At the DFT (r2SCAN) level, RuIr5Ga4 [P4/mmm] shows a shear modulus of 101 GPa, a Young's modulus of 268 GPa, a Poisson ratio of 0.33, a density of 16 g/cm³, a hydrostatic bulk modulus of 260 GPa and a universal anisotropy index of 0.74.
According to DFT (r2SCAN), Sm3OsO7 [Cmcm] has an electron density of states mass of 3.6 m_e, an effective density of conduction states at 300 K of 1.7e+20 per cm³, a distance to the next conduction band of its spin of 0.00 eV, a hole mass of 12 m_e, a hole density of states mass of 15 m_e and an effective density of valence states at 300 K of 1.4e+21 per cm³.
At the DFT (r2SCAN) level, Ag4TeSe [C2/c] shows an interband ε2 (3 eV) of 12 and an interband ε2 (5 eV) of 8.2.
According to r2SCAN+rVV10, Sr2LaAl2Sb4 [C2/m] has a mean interband ε2 from 800 to 2500 nm of 7.6.
At the r2SCAN+rVV10 level, Rb2CdSbH [P21/m] shows an electron density of states mass of 0.51 m_e, an effective density of conduction states at 300 K of 9.2e+18 per cm³, a distance to the next conduction band of 0.22 eV, a hole mass of 2.1 m_e, a hole density of states mass of 6.3 m_e and an effective density of valence states at 300 K of 3.9e+20 per cm³.
According to r2SCAN shifted to the HSE06 gap, CaEu(CN2)Br2 [Cm] has a refractive index at long wavelengths of 1.86, an electronic permittivity of 3.44, a refractive index at 589 nm of 1.90, a birefringence at long wavelengths of 0.221, a birefringence at 589 nm of 0.239 and a Abbe number of 21.
At the r2SCAN+U level, Ca2CrRhO6 [P21/c] shows a mean Bader basin volume (Ca) of 10.9 Å³, a mean Bader basin volume (Cr) of 7.0 Å³, a mean Bader basin volume (Rh) of 10.4 Å³ and a mean Bader basin volume (O) of 11.6 Å³.
At the DFT (r2SCAN) level, MgTi2Pt4Zn [R-3m] shows a volume of 15.3 Å³ per atom.
At the DFT (r2SCAN) level, Mg5CdS6 [C2/m] shows an elastic constant (C11) of 152 GPa, an elastic constant (C12) of 45.3 GPa, an elastic constant (C13) of 43.4 GPa, an elastic constant (C22) of 152 GPa, an elastic constant (C23) of 43.3 GPa and an elastic constant (C33) of 153 GPa.
According to DFT (r2SCAN), YScMgRu [P4mm] has a reflectance (450 nm) of 48 %, a reflectance (550 nm) of 56 %, a reflectance (633 nm) of 53 % and a reflectance (650 nm) of 53 %.
At the DFT (r2SCAN) level, PrSn2 [Cmmm] shows a resistivity times mean free path along worst axis of 26.7 ×10⁻¹⁶ Ω m².
According to DFT (r2SCAN), YNiZn2 [Cmcm] has an absorption of a small sphere in water (400 to 700 nm) of 15 μm²/μm³ and an absorption of a small sphere in water (700 to 1350 nm) of 6.1 μm²/μm³.
At the DFT (r2SCAN) level, Nb2V3Fe [P63/mmc] shows a magnetisation of 0.11 T and a spin polarisation at Fermi level of 30 %.
At the r2SCAN+rVV10 level, Tl3Sr2UTe6 [C2/m] shows a hole mass (at 2° from a) of 1.2 m_e, a hole mass (along b) of 1.4 m_e and a hole mass (at 2° from the normal to the ab plane) of 5.4 m_e.
According to r2SCAN+rVV10 shifted to the HSE06 gap, KAs4O6I [P6/mmm] has a refractive index at long wavelengths of 2.05, an electronic permittivity of 4.21, a refractive index at 589 nm of 2.12, a birefringence at long wavelengths of 0.159, a birefringence at 589 nm of 0.184 and a Abbe number of 20.
According to DFT (r2SCAN), Nb2Co3Ga [P63/mmc] has an absorption of a small sphere in water (400 to 700 nm) of 12 μm²/μm³ and an absorption of a small sphere in water (700 to 1350 nm) of 3.7 μm²/μm³.